Ca₆Sn₂NS (space group Fm3̄m), Sr(Ca) center, 1 out of 18 by r2SCAN -> density of states within about 0.4 eV of the Fermi level 0.490 states/eV per atom
Zr₃PdNiCuAl₃ (space group P6̄) by HISS -> density of states within about 0.4 eV of the Fermi level 0.428 states/eV per atom